Computed values

formula & case & theory & remark & ²H quadrupole coupling C_Q (eQV_zz/h) [MHz] & η_Q \\
\hline
amorphous InGaZnO₄ (a-InGaZnO₄) & H atom (neighbours Zn at 1.70 Å (which has 4 O), Ga at 1.86 Å (5 O); nearest O at 2.43 and 2.57 Å) at interstitial H (charge -1; as H on metal; nearest metals Zn at 1.7 Å, Ga at 1.9 Å, In at 3.0 Å, In at 3.3 Å and Zn at 3.4 Å) & LAK on r2SCAN geometries & such values missed their lab check, which had only other elements; a learned potential made the glass; usually not the lowest form at this charge & 0.038 & 0.84 \\
amorphous In-Ga-Zn oxide (In:Ga:Zn = 1:3:2) & H atom (of a hydroxyl; nearest O at 0.997 and 1.62 Å; its O has Ga at 1.84 Å (which has 4 O), In at 2.17 Å (6 O)) at interstitial H (charge +1; as a hydroxyl; nearest metals Zn at 2.4 Å, Ga at 2.4 Å, In at 2.7 Å, Zn at 3.1 Å and In at 3.1 Å) & DFT (r2SCAN) & such values missed their lab check, which had only other elements; a learned potential made the glass & 0.196 & 0.05 \\